formula, symmetry, functional, cell volume per atom [Å³ per atom]
orthorhombic Cu3NbTe2Se2, Cmm2, DFT-HSE06, 25